At the HSE06 level, Ru4Ca2Ge2AsP (space group Amm2, no. 38) shows a formation energy from the elements of -0.81 eV/atom.
According to PBEsol, Ti3Ta2Zn (space group Cmmm) (remark: doubtful: the cells may differ in a second way, such as a distortion that only some of them made, so their differences needn't come from the stated change) has a formation energy from the elements of 0.00 eV/atom.
According to PET-OMat-S (machine-learned potential), hafnium molybdenum carbide (HfMoC) (space group P31m, no. 157) has a formation energy from the elements of -0.46 eV/atom.
According to mBEEF, cadmium zinc oxide (Cd5ZnO6) (space group P-4m2, no. 115) has a formation energy from the elements of -1.19 eV/atom.
At the HSE06 level, barium fluorozirconate (space group Cmme, no. 67) shows a formation energy from the elements of -4.03 eV/atom.
According to PBEsol, indium copper bismuth antimonide (In4Cu4BiSb3) (space group P-43m, no. 215) has a formation energy from the elements of 0.05 eV/atom.
According to SevenNet-l3i5 (machine-learned potential), lutetium cobalt boride (LuCo2B2) (space group Fddd, no. 70) has a formation energy from the elements of -0.59 eV/atom.
At the rev-vdW-DF2 level, HfSeTe (space group C2/m, no. 12) shows a formation energy from the elements of -1.19 eV/atom.
According to HSE06, zirconium niobium titanium nitride (ZrNbTi2N4) (space group Pmm2, no. 25) (remark: doubtful: it includes the strain energy of another functional's geometry) has a formation energy from the elements of -1.58 eV/atom.
At the MACE-MPA-0 (machine-learned potential) level, ordered In1.5Ga0.5O3 (space group R3, no. 146) shows a formation energy from the elements of -1.77 eV/atom.
At the HSE06 level, LuAl intermetallic (space group Pm-3m, no. 221) shows a formation energy from the elements of -0.43 eV/atom.
At the PBEsol level, radium barium strontium selenide (RaBaSrSe3) (space group C2/m, no. 12) (remark: doubtful: it relaxed to a cell whose proportions differ from the given one's by over 8%) shows a formation energy from the elements of -2.00 eV/atom.
According to HSE06, scandium gallium nitride (Sc4Ga3N7) (space group R3m, no. 160) has a formation energy from the elements of -1.20 eV/atom.
According to PET-OMAD-S (machine-learned potential), CdZn4Al2 intermetallic (space group C2/m, no. 12) has a formation energy from the elements of 0.08 eV/atom.
At the r²SCAN+SOC level, NaGeSb (space group P63mc) shows a formation energy from the elements of -0.25 eV/atom.
At the r²SCAN level, zirconium mononitride (space group P-62m, no. 189) shows a formation energy from the elements of -1.63 eV/atom. Measurements on ZrN (Fm-3m) find a formation enthalpy of -368.4 kJ/mol (298 K).
According to PBEsol, Zr2TiAu intermetallic (space group P4/mmm, no. 123) has a formation energy from the elements of -0.30 eV/atom.
According to PBEsol, sodium magnesium arsenide (NaMg4As3) (space group R-3m, no. 166) has a formation energy from the elements of -0.59 eV/atom.
According to SevenNet-l3i5 (machine-learned potential), Hf2N2O (space group I4/mmm, no. 139) has a formation energy from the elements of -2.27 eV/atom.
According to r²SCAN, Cs2AgBr (space group R3m) has a formation energy from the elements of -0.96 eV/atom.
At the r²SCAN+D3(BJ) level, zirconium titanium niobium nitride (Zr3TiNb2N6) (space group C2/m, no. 12) shows a formation energy from the elements of -1.72 eV/atom.
According to PBEsol, Ca2Mg4SSe5 (space group P-1) has a formation energy from the elements of -1.53 eV/atom.
At the TM level, titanium monosilicide (space group P6_3/mmc, no. 194) shows a formation energy from the elements of -0.64 eV/atom. Experiment gives TiSi (Pnma) a formation enthalpy of -164.6 kJ/mol, or -0.853 eV/atom (298 K).
According to PBEsol, AlLaPAs (space group P-4m2, no. 115) has a formation energy from the elements of -0.55 eV/atom.